| crystal | symmetry | system | theory | valence band maximum below the vacuum level [eV] |
|---|---|---|---|---|
| Ga₂BeO₄ | Pnma | (121) surface | r²SCAN | 7.15 |
| Pd₂Be₄Se₅S | P4̄m2 | (116) surface | r²SCAN | 5.81 |